crystal & system & functional & remark & result \\
\hline
substrate-free ZrO2 film 6 cation layers thick, cut parallel to the (100) plane of the antipolar Pbca crystal & indexed in a 10.1 × 5.3 × 5.1 Å basis, double-sided HCl adsorption, 2 per side per 27 Å² cell & r2SCAN+rVV10 & not checked against measurements & mean bond length in cation layer 1 (counted from the surface, mean of both faces) 2.226 Å; mean bond length in cation layer 2 (counted from the surface, mean of both faces) 2.149 Å; mean bond length in cation layer 3 (counted from the surface, mean of both faces) 2.150 Å \\
unsupported (011) nanosheet comprising 12 cationic layers of orthorhombic Pca21-Hf0.5Zr0.5O2 & polar c axis, alternating Hf/Zr planes, 1 × (F⁻ added to the positive face, O → F on the negative face) per 37 Å² surface cell & r2SCAN+rVV10 & not checked against measurements & mean bond length in cation layer 1 (counted from the polarization's positive face) 2.075 Å; mean bond length in cation layer 2 (counted from the polarization's positive face) 2.134 Å; mean bond length in cation layer 3 (counted from the polarization's positive face) 2.143 Å; mean bond length in cation layer 4 (counted from the polarization's positive face) 2.140 Å; mean bond length in cation layer 5 (counted from the polarization's positive face) 2.140 Å; mean bond length in cation layer 6 (counted from the polarization's positive face) 2.139 Å \\
vacuum-separated HfO2 (111) slab containing 5 cation layers and constructed from the monoclinic structure (space group P21/c) & 1 added O (peroxo) per side per 49 Å² cell & r2SCAN+rVV10 & not checked against measurements & mean bond length in cation layer 1 (counted from the surface, mean of both faces) 2.117 Å; mean bond length in cation layer 2 (counted from the surface, mean of both faces) 2.121 Å; mean bond length in cation layer 3 (counted from the surface, mean of both faces) 2.122 Å \\